GaZnPd₄Sc₂ [P4/mmm] by MACE-MPA-0 (machine-learned potential) -> stiffness matrix element C11 175.0 GPa, stiffness matrix element C12 60.89 GPa, stiffness matrix element C13 111.9 GPa, stiffness matrix element C33 121.2 GPa, stiffness matrix element C44 52.45 GPa
Ra₂SeF₂ [I4/mmm] by PET-MAD-S 1.6 (machine-learned potential) -> stiffness matrix element C11 55.42 GPa, stiffness matrix element C12 14.69 GPa, stiffness matrix element C13 20.60 GPa, stiffness matrix element C33 60.89 GPa, stiffness matrix element C44 -0.32 GPa
ZnLi₄As₂ [R-3m] by PET-MAD-S 1.6 (machine-learned potential) -> stiffness matrix element C11 65.86 GPa, stiffness matrix element C12 8.02 GPa, stiffness matrix element C13 8.26 GPa, stiffness matrix element C33 94.69 GPa, stiffness matrix element C44 -0.27 GPa
PdRu₇ [Im-3m] by PBEsol (remark: doubtful: the cell is unstable against strain in DFT) -> stiffness matrix element C11 96.19 GPa, stiffness matrix element C12 400.4 GPa, stiffness matrix element C44 180.2 GPa
MgSrF₄ [I4₁/a] by PBEsol (remark: doubtful: the cell is unstable against strain in DFT) -> stiffness matrix element C11 100.0 GPa, stiffness matrix element C12 60.14 GPa, stiffness matrix element C13 37.95 GPa, stiffness matrix element C33 91.03 GPa, stiffness matrix element C44 19.55 GPa
Ag₃TeF [R3] by PBEsol+D3 (remark: doubtful: it relaxed to a cell whose proportions differ from the given one's by over 8%) -> stiffness matrix element C11 103.7 GPa, stiffness matrix element C12 92.99 GPa, stiffness matrix element C13 48.18 GPa, stiffness matrix element C33 88.38 GPa, stiffness matrix element C44 8.23 GPa
In₄Pt₃ [R-3m] by PBEsol (remark: doubtful: the cell is unstable against strain in DFT) -> stiffness matrix element C11 165.2 GPa, stiffness matrix element C12 134.2 GPa, stiffness matrix element C13 97.88 GPa, stiffness matrix element C33 190.4 GPa, stiffness matrix element C44 21.06 GPa
Cu₂Au₂La [I4/mmm] by PET-OMat-S (machine-learned potential) -> stiffness matrix element C11 94.37 GPa, stiffness matrix element C12 83.06 GPa, stiffness matrix element C13 85.86 GPa, stiffness matrix element C33 120.2 GPa, stiffness matrix element C44 -4.69 GPa
AgGeBi [P3m1] by PET-OMat-S (machine-learned potential) -> stiffness matrix element C11 59.09 GPa, stiffness matrix element C12 80.08 GPa, stiffness matrix element C13 44.70 GPa, stiffness matrix element C33 59.63 GPa, stiffness matrix element C44 9.09 GPa
Cu₃KCs₂As₂ [R-3m] by PBEsol -> stiffness matrix element C11 33.48 GPa, stiffness matrix element C12 12.87 GPa, stiffness matrix element C13 17.08 GPa, stiffness matrix element C33 47.50 GPa, stiffness matrix element C44 5.47 GPa, frequency of the highest optical mode at Γ in the computed cell 287.7 cm⁻¹
GaSc3N3As [P3m1] by HSE06 (remark: doubtful: the cell is unstable against strain in DFT) -> stiffness matrix element C11 172.0 GPa, stiffness matrix element C12 82.50 GPa, stiffness matrix element C13 96.82 GPa, stiffness matrix element C33 167.0 GPa, stiffness matrix element C44 -35.05 GPa
InScLu [P4/nmm] by PET-OMAD-S (machine-learned potential) -> stiffness matrix element C11 67.80 GPa, stiffness matrix element C12 45.99 GPa, stiffness matrix element C13 40.62 GPa, stiffness matrix element C33 111.9 GPa, stiffness matrix element C44 -7.07 GPa
AgPd₂Mg [Fm-3m] by EAM (force field) -> stiffness matrix element C11 113.6 GPa, stiffness matrix element C12 120.0 GPa, stiffness matrix element C44 70.15 GPa
Cu₃HgPd₂ [P4/mmm] by PET-OMAD-S (machine-learned potential) -> stiffness matrix element C11 140.4 GPa, stiffness matrix element C12 159.4 GPa, stiffness matrix element C13 136.1 GPa, stiffness matrix element C33 192.9 GPa, stiffness matrix element C44 70.67 GPa
Zn₂Mo₂C [P6₃/mmc] by PBEsol (remark: doubtful: the cell is unstable against strain in DFT) -> stiffness matrix element C11 206.1 GPa, stiffness matrix element C12 52.41 GPa, stiffness matrix element C13 102.3 GPa, stiffness matrix element C33 220.5 GPa, stiffness matrix element C44 -156.2 GPa
Pt₃ZrB [Pm-3m] by HSE06 (remark: doubtful: the cell is unstable against strain in DFT) -> stiffness matrix element C11 315.2 GPa, stiffness matrix element C12 174.2 GPa, stiffness matrix element C44 -56.34 GPa
AgCu₂Ru [F-43m] by HSE06 (remark: doubtful: the cell is unstable against strain in DFT) -> stiffness matrix element C11 101.3 GPa, stiffness matrix element C12 130.1 GPa, stiffness matrix element C44 56.88 GPa
Cs2LiSb [F-43m] by optB88-vdW (remark: doubtful: the cell is unstable against strain in DFT) -> stiffness matrix element C11 27.10 GPa, stiffness matrix element C12 11.38 GPa, stiffness matrix element C44 -21.11 GPa
AgTiZr₂ [P4₂/mmc] by EAM (force field) -> stiffness matrix element C11 196.2 GPa, stiffness matrix element C12 55.51 GPa, stiffness matrix element C13 60.99 GPa, stiffness matrix element C33 210.3 GPa, stiffness matrix element C44 12.12 GPa
MgRu2Ge2 [I4/mmm] by MACE-MPA-0 (machine-learned potential) -> stiffness matrix element C11 148.9 GPa, stiffness matrix element C12 103.7 GPa, stiffness matrix element C13 90.28 GPa, stiffness matrix element C33 157.8 GPa, stiffness matrix element C44 -1.64 GPa
LaZnGe3 [I-4m2] by MACE-MPA-0 (machine-learned potential) (remark: doubtful: it relaxed to a cell whose proportions differ from the given one's by over 8%) -> stiffness matrix element C11 67.77 GPa, stiffness matrix element C12 57.11 GPa, stiffness matrix element C13 61.68 GPa, stiffness matrix element C33 84.43 GPa, stiffness matrix element C44 -31.17 GPa
AlW₂Sb₃ [P-4m2] by PBEsol (remark: doubtful: the cell is unstable against strain in DFT) -> stiffness matrix element C11 112.3 GPa, stiffness matrix element C12 207.5 GPa, stiffness matrix element C13 98.04 GPa, stiffness matrix element C33 245.3 GPa, stiffness matrix element C44 82.31 GPa
Al₃W [P4/mmm] by PBEsol -> stiffness matrix element C11 274.4 GPa, stiffness matrix element C12 86.45 GPa, stiffness matrix element C13 56.97 GPa, stiffness matrix element C33 244.2 GPa, stiffness matrix element C44 63.71 GPa
ScTa5 [P-62m] by PET-MAD-S 1.6 (machine-learned potential) -> stiffness matrix element C11 -162.3 GPa, stiffness matrix element C12 464.7 GPa, stiffness matrix element C13 103.2 GPa, stiffness matrix element C33 223.6 GPa, stiffness matrix element C44 8.28 GPa
LaLuO3 [P3m1] by PET-OMat-S (machine-learned potential) -> stiffness matrix element C11 201.8 GPa, stiffness matrix element C12 140.4 GPa, stiffness matrix element C13 77.80 GPa, stiffness matrix element C33 140.2 GPa, stiffness matrix element C44 60.88 GPa
InAgAu₂Ni [P3m1] by PET-OMat-S (machine-learned potential) -> stiffness matrix element C11 124.3 GPa, stiffness matrix element C12 109.9 GPa, stiffness matrix element C13 74.35 GPa, stiffness matrix element C33 149.1 GPa, stiffness matrix element C44 22.23 GPa
SnPd₂Nb [Fm-3m] by MACE-MPA-0 (machine-learned potential) (remark: doubtful: the cell is unstable against strain in DFT) -> stiffness matrix element C11 133.6 GPa, stiffness matrix element C12 144.8 GPa, stiffness matrix element C44 51.06 GPa
Ti₂N [R-3m] by HSE06 (remark: doubtful: the cell is unstable against strain in DFT) -> stiffness matrix element C11 362.8 GPa, stiffness matrix element C12 117.5 GPa, stiffness matrix element C13 91.94 GPa, stiffness matrix element C33 345.1 GPa, stiffness matrix element C44 -13.35 GPa
Ti2TaVGe2 [P-4m2] by HSE06 (remark: doubtful: the cell is unstable against strain in DFT) -> stiffness matrix element C11 185.3 GPa, stiffness matrix element C12 203.5 GPa, stiffness matrix element C13 92.91 GPa, stiffness matrix element C33 352.1 GPa, stiffness matrix element C44 84.26 GPa
NaCuS [F-43m] by PBEsol (remark: doubtful: the cell is unstable against strain in DFT) -> stiffness matrix element C11 99.50 GPa, stiffness matrix element C12 36.96 GPa, stiffness matrix element C44 -98.61 GPa
ordered Ti₃Ge₀.₅Si₀.₅ [P-6m2] by PET-OMat-S (machine-learned potential) (remark: doubtful: the cell is unstable against strain in DFT) -> stiffness matrix element C11 -307.1 GPa, stiffness matrix element C12 597.6 GPa, stiffness matrix element C13 91.16 GPa, stiffness matrix element C33 216.1 GPa, stiffness matrix element C44 52.91 GPa
Sn₂Zn [Fm-3m] by optB88-vdW -> stiffness matrix element C11 65.70 GPa, stiffness matrix element C12 37.27 GPa, stiffness matrix element C44 -5.88 GPa